crystal  system  functional  remark  result
amorphous oxide with a metal composition of In:Ga:Zn = 2:3:1  In atom (bonded to 6 O; to 5 O without the defect; 3.43 Å from the defect) at an O vacancy holding one H (charge +1; as H on metal; the missing O was bonded to 1 In, 2 Ga and 1 Zn; nearest metals Ga at 1.8 Å, Zn at 2.2 Å, In at 2.4 Å, Ga at 3.1 Å and Zn at 3.5 Å)  DFT-r2SCAN  not checked against measurements; a learned potential made the glass; includes a lasting rearrangement of the glass; without the cell's charged background, about 0.2 eV higher per unit of positive charge; with the core hole its sign may differ  initial-state In 1s binding-energy shift (relative to its element's mean in the defect-free film) 0.16 eV; initial-state In 1s binding-energy shift (relative to the same atom without the defect) -0.02 eV
iodine-assisted abstraction HCOOH* + I* → HCOO* + HI* on Mo(321) precovered with 5.4 I per nm²  1.11 nm² cell  RPBE//rev-vdW-DF2  not checked against measurements; the layer rearranges into a higher form than its reference, and a lower one may exist  reaction energy (each species adsorbed separately) -0.25 eV
diamond-cubic Ge  Hg_Ge, at the measured lattice, charge -1, spin 1/2, about Cs symmetry, nucleus: Ge with 4 Ge at 2.44 to 2.45 Å, 3.94 Å from the atom with the most spin  PBEsol on HSE06 geometries  probably depends on the cell's size; sensitive to the k-mesh; the isotropic part lacks core polarization  isotropic ⁷³Ge hyperfine coupling a -3.50 MHz; axial ⁷³Ge hyperfine coupling b (A∥ = a + 2b) -1.23 MHz
[CH3][N]1[SiH2]2[N]([CH3])[C]12[CH3] adsorbed on Ni/Si-terminated NiSi(010) (axes b < a < c)  -  rev-vdW-DF2  a bond is so stretched that an adsorbate may be little more than its pieces; some starts fell apart, so it may be short-lived  net Bader charge on the adsorbate -0.83 e; work function change on adsorption (one adsorbate per 1.16 nm²) -0.91 eV; highest harmonic wavenumber of the adsorbate 3017 cm-1
gaseous BMe2(dmae)  name: (2-dimethylaminoethoxy)dimethylborane  ωB97M-V//ωB97X-D3(BJ)  -  O 2p share of the orbital emptied by vertical ionization 50 %; C 2p share of the orbital emptied by vertical ionization 29 %; H 1s share of the orbital emptied by vertical ionization 9 %; B 2p share of the orbital emptied by vertical ionization 4 %; root-mean-square radius of the orbital emptied by vertical ionization 1.7 Å
clean Si0.75Ge0.25(001) (2 × 1)  band of the symmetric P-H stretch of PH2 bonded to Si (one mode per cell) at the reacting site after the step PH3(g) → PH2* + H* (at the two atoms of one dimer (bare Si and bare Si)), 2.4 nm² cell  DFT-PBEsol  not checked against measurements; the product may have lower forms  infrared intensity (per cell, field normal to the surface) 1.7 km/mol
ligand-exchange pathway from Pt(CH3)2(CO)2 + AlH3 to PtH(CH3)(CO)2 + AlH2(CH3) in the gas phase  -  ωB97M-V//ωB97X-D3(BJ)  not checked against measurements  reaction enthalpy at 298 K -47.9 kJ/mol; Gibbs energy of reaction at 100 °C and 1 bar -59.0 kJ/mol; Gibbs energy of reaction at 200 °C and 1 bar -62.0 kJ/mol; Gibbs energy of reaction at 300 °C and 1 bar -64.9 kJ/mol; Gibbs energy of reaction at 400 °C and 1 bar -67.9 kJ/mol
oxygen vacancy (V_O) close to the interface of indium-terminated InP(001) with Al2O3  1.1 Å into the amorphous Al2O3 from interface 1, the upper cation-terminated (001) face of InP against Al2O3, total charge +1, reaction: H in the O vacancy → the vacancy + H on a nearby anion  HISS + transition-state theory with a kT/h prefactor  one path at one site in one model; the products have a lower arrangement; the end differs between HSE06 and r2SCAN; not checked against measurements  log10 of the zero-point-corrected reverse rate per second (at 125 °C) 8.4; log10 of the zero-point-corrected reverse rate per second (at 400 °C) 10.5